Calculated properties

the Al-on-Si substitution with 2 Ti and 4 Si neighbours in the film of the a-Ti$_{0.50}$Si$_{0.50}$-on-Si contact (site 1, sample 6) was studied in r2SCAN (VASP, unrelaxed), where its segregation energy relative to the bulk equals -1.10 eV and its Φ$_{Bn}$ shift equals 0.190 eV.
Al for Ge in the film (site 17, with 5 Ti, 1 Ge and 3 Si as neighbours) at a contact of amorphous Ti0.50(Si,Ge)0.50 on Si0.5Ge0.5, wide sample 3 was studied in r2SCAN (our DFT code, on VASP's structure, k points: 3), where its segregation energy relative to the bulk equals -0.49 eV and its Φ$_{Bn}$ shift equals 0.003 eV.
S for Si in the film (site 2, with 5 Ti and 3 Si as neighbours) at a contact of amorphous Ti0.50Si0.50 on Si, sample 1 was studied in r2SCAN (our DFT code, on VASP's structure, k points: 4), where its segregation energy relative to the bulk equals -1.78 eV and its Φ$_{Bn}$ shift equals 0.072 eV.
Ga for Si in plane 3 (site 1, with 2 Ge and 2 Si as neighbours) at a contact of amorphous Ti0.50(Si,Ge)0.50 on Si0.5Ge0.5, sample 3 was studied in HSE06 + spin-orbit coupling, where its segregation energy relative to the bulk equals -0.65 eV and its Φ$_{Bn}$ shift equals 0.239 eV.
the Ga-on-Si defect in atomic layer 5 (site 2, next to 4 Si atoms) of the Si/amorphous Ti$_{0.50}$Si$_{0.50}$ junction, sample 1 was studied in r2SCAN (VASP, relaxed), where its segregation energy relative to the bulk equals -0.59 eV, its Φ$_{Bn}$ shift equals 0.811 eV and its ΔV (doped − undoped) equals -0.0319 Å3.
P in a void of the film (site 2, with 3 Ti and 5 Si as neighbours) at a contact of amorphous Ti0.50Si0.50 on Si, sample 23 was studied in HSE06 (VASP, unrelaxed, k points: 2), where its segregation energy relative to the bulk equals 2.43 eV and its Φ$_{Bn}$ shift equals 0.069 eV.
the Sb-on-Si substitution with 3 Ti and 2 Si neighbours in the film of the a-Ti$_{0.50}$Si$_{0.50}$-on-Si contact (site 1, sample 7) was studied in HSE06 + spin-orbit coupling, where its segregation energy relative to the bulk equals -1.44 eV and its Φ$_{Bn}$ shift equals -0.074 eV.
sample 2 of the a-Ti$_{0.33}$(Si,Ge)0.67/Si$_{0.5}$Ge$_{0.5}$ contact stack with As in place of Ge in the film (site 5, coordination shell of 5 Ti, 1 Ge and 1 Si) was studied in r2SCAN (VASP, unrelaxed, cells: 4, k points: 2), where its segregation energy relative to the bulk equals -1.06 eV and its Φ$_{Bn}$ shift equals -0.049 eV.
the C-on-Si substitution with 8 Ti and 1 Si neighbours in the film of the a-Ti$_{0.50}$Si$_{0.50}$-on-Si contact (site 12, sample 18) was studied in HSE06 (VASP, unrelaxed), where its segregation energy relative to the bulk equals 0.07 eV and its Φ$_{Bn}$ shift equals -0.013 eV.
boron replacing silicon at site 1 (surrounded by 1 Ge and 3 Si) in atomic layer 2 of sample 13 of an amorphous Ti$_{0.50}$(Si,Ge)0.50 contact on Si$_{0.5}$Ge$_{0.5}$ was studied in r2SCAN (VASP, unrelaxed, k points: 2), where its segregation energy relative to the bulk equals -0.1 eV and its Φ$_{Bn}$ shift equals 0.250 eV.
Within r2SCAN (VASP, relaxed, k points: 4), P for Si in plane 3 (site 1, with 3 Ge and 1 Si as neighbours) at a contact of amorphous Ti0.50(Si,Ge)0.50 on Si0.5Ge0.5, sample 7 is found to have a segregation energy relative to the bulk of -0.59 eV, a Φ$_{Bn}$ shift of -0.800 eV and a ΔV (doped − undoped) of -0.879 Å3.
As for Ge in plane 3 (site 1, with 4 Ge as neighbours) at a contact of amorphous Ti0.50Ge0.50 on Ge, sample 2 was studied in r2SCAN (VASP, unrelaxed, k points: 8), where its segregation energy relative to the bulk equals -0.52 eV and its Φ$_{Bn}$ shift equals -0.408 eV.
the B-on-Si defect in atomic layer 2 (site 1, next to 4 Si atoms) of the Si/amorphous Ti$_{0.50}$Si$_{0.50}$ junction, sample 22 was studied in HSE06 (VASP, unrelaxed), where its segregation energy relative to the bulk equals -0.69 eV and its Φ$_{Bn}$ shift equals 0.579 eV.
Within HSE06 + spin-orbit coupling, substitutional As on Si site 2 (1 Co and 4 Si neighbors) in layer 2 of the a-Co$_{0.50}$Si$_{0.50}$/Si interface (sample 1) is found to have a segregation energy relative to the bulk of -0.77 eV and a Φ$_{Bn}$ shift of -0.210 eV.
Se for Ge in plane 3 (site 3, with 3 Ge and 1 Si as neighbours) at a contact of amorphous Ti0.62(Si,Ge)0.38 on Si0.5Ge0.5, sample 4 was studied in r2SCAN (our DFT code, on VASP's structure, k points: 4), where its segregation energy relative to the bulk equals -1.17 eV and its Φ$_{Bn}$ shift equals -0.333 eV.
substitutional P on Si site 2 (1 Zr and 4 Si neighbors) in layer 2 of the a-Zr$_{0.50}$Si$_{0.50}$/Si interface (sample 2) was studied in HSE06 + spin-orbit coupling, where its segregation energy relative to the bulk equals -0.69 eV and its Φ$_{Bn}$ shift equals -0.150 eV.
Within HSE06 (VASP, unrelaxed, k points: 2), P for Si in plane 2 (site 1, with 4 Si as neighbours) at a contact of amorphous Co0.50Si0.50 on Si, sample 2 is found to have a segregation energy relative to the bulk of -0.96 eV and a Φ$_{Bn}$ shift of -0.510 eV.
Within HSE06 + spin-orbit coupling, the S-on-Ge substitution with 4 Ti and 1 Ge neighbours in the film of the a-Ti$_{0.50}$Ge$_{0.50}$-on-Ge contact (site 7, sample 2) is found to have a segregation energy relative to the bulk of -3.32 eV and a Φ$_{Bn}$ shift of -0.023 eV.
Within HSE06 + spin-orbit coupling, substitutional Sn on Si site 2 (2 Mo and 3 Si neighbors) in layer 1 of the a-Mo$_{0.33}$Si$_{0.67}$/Si interface (sample 1) is found to have a segregation energy relative to the bulk of -0.71 eV and a Φ$_{Bn}$ shift of 0.241 eV.
As for Si in plane 3 (site 1, with 4 Si as neighbours) at a contact of amorphous Ti0.33Si0.67 on Si, sample 2 was studied in r2SCAN (VASP, relaxed, k points: 4), where its segregation energy relative to the bulk equals -0.58 eV, its Φ$_{Bn}$ shift equals -0.534 eV and its ΔV (doped − undoped) equals 1.48 Å3.
Within HSE06 (VASP, unrelaxed), sample 13 of the a-Ti$_{0.50}$(Si,Ge)0.50/Si$_{0.5}$Ge$_{0.5}$ contact stack with C in place of Ge in the film (site 3, coordination shell of 5 Ti, 1 Ge and 1 Si) is found to have a segregation energy relative to the bulk of -0.04 eV and a Φ$_{Bn}$ shift of -0.036 eV.
Within HSE06 + spin-orbit coupling, sulfur substituted for silicon at site 3 (next to 2 Ge and 2 Si) in atomic plane 4 of wide sample 3 of an amorphous Ti$_{0.50}$(Si,Ge)0.50 contact on Si$_{0.5}$Ge$_{0.5}$ is found to have a segregation energy relative to the bulk of -1.39 eV and a Φ$_{Bn}$ shift of -0.367 eV.
substitutional Ga on Si site 4 (2 Co and 3 Si neighbors) in layer 2 of the a-Co$_{0.50}$Si$_{0.50}$/Si interface (sample 1) was studied in HSE06 (our DFT code, unrelaxed, k points: 2, spin: True), where its segregation energy relative to the bulk equals -0.77 eV and its Φ$_{Bn}$ shift equals 0.100 eV.
silicon contacted by amorphous Ti$_{0.50}$Si$_{0.50}$ (wide sample 9) with the Si atom at site 2 of plane 1 (first neighbours: 1 Ti, 4 Si) replaced by Sn was studied in HSE06 + spin-orbit coupling, where its segregation energy relative to the bulk equals -0.4 eV and its Φ$_{Bn}$ shift equals -0.035 eV.